At the SCAN level, hexagonal lanthanum oxide shows a ΔE_f of -3.7 eV per atom. Measurements on it find a formation enthalpy of -428.6 kcal/mol, or -3.717 eV/atom (hexagonal, 298 K).
At the r2SCAN0 level, rock-salt SrSe in Fm-3m shows a ΔE_f of -2.5 eV per atom. In experiments on it, the formation enthalpy is -406 kJ/mol (298.15 K).